r2SCAN+rVV10 and r2SCAN gives AgInSiSe4 (I-4) a strongest Raman line of 134 cm-1, a strongest Raman line percent of area of 33, a strongest Raman line efficiency of 3000 ×10⁻⁹ per cm per sr, a total Raman efficiency of 8900 ×10⁻⁹ per cm per sr and a mean electronic permittivity of 7.10.